DFT results

Calculations on interstitial zinc in B3 aluminium antimonide with DD-RSH-CAM (remark: a charge may not be stable; a lower state may be missing; this method missed its lab check) yield a highest stable charge of 2 e.